Calculated properties

Ag-Cu compound Ag₅Cu₄ (R3) by PET-MAD-S 1.6 (machine-learned potential) → elastic stiffness constant C44 37.54 GPa, VRH Poisson's ratio 0.334
YCuPb (P63mc), (10-10) surface, 7.9 Å film by PET-OMAD-S (machine-learned potential) → surface energy γ 1.4 J/m2
Sc-Ag-Ga compound Sc₂AgGa₂ (P4/mbm), (100) surface, 6.7 Å film by PBEsol → calculated E_gap 0.0 eV
Pd-Cu-Sn compound Pd₂CuSn (P4/mmm), V_Sn× center, 32-atom cell, from the pure elements by PBEsol → ΔE_f 2.0 eV